First-principles data

We ran r2SCAN+rVV10 on a freestanding (101)-oriented HfO<sub>2</sub> thin film 8 cation layers thick, cut from the ferroelectric orthorhombic Pca2_1 phase (polar c axis, 3 NH substituting for O per face in a 36 Å² surface cell) (remark: not checked against measurements; it may have no barrier to the lower form; only metastable) and found that its effective co-ordination number of cation layer 1, counting inwards from the face with positive bound polarisation charge is 4.9, its effective co-ordination number of cation layer 2, counting inwards from the face with positive bound polarisation charge is 6.1, its effective co-ordination number of cation layer 3, counting inwards from the face with positive bound polarisation charge is 6.3, its effective co-ordination number of cation layer 4, counting inwards from the face with positive bound polarisation charge is 6.2, its effective co-ordination number of cation layer 5, counting inwards from the face with positive bound polarisation charge is 6.1 and its effective co-ordination number of cation layer 6, counting inwards from the face with positive bound polarisation charge is 6.6. We ran r2SCAN+rVV10 on a freestanding (100)-oriented ZrO<sub>2</sub> thin film 6 cation layers thick, cut from the ferroelectric orthorhombic Pca2_1 phase (polarization along c, HCl adsorbed on both sides, 1 per side per 26 Å² surface cell) (remark: not checked against measurements) and found that its ECN of cation layer 1 from each surface, averaged over the two sides is 6.0, its ECN of cation layer 2 from each surface, averaged over the two sides is 6.5 and its ECN of cation layer 3 from each surface, averaged over the two sides is 6.6. When an unsupported 8-cation-layer Hf<sub>0.5</sub>Zr<sub>0.5</sub>O<sub>2</sub> (110) slab cleaved from the monoclinic P21/c phase (interleaved Hf and Zr planes, both faces modified with 3 NH-for-O replacement(s) each per 38 Å² cell) is calculated with r2SCAN+rVV10 (remark: not checked against measurements), the ECN of cation layer 1 from each surface, averaged over the two sides is 5.25, the ECN of cation layer 2 from each surface, averaged over the two sides is 6.6, the ECN of cation layer 3 from each surface, averaged over the two sides is 6.8 and the ECN of cation layer 4 from each surface, averaged over the two sides is 6.7.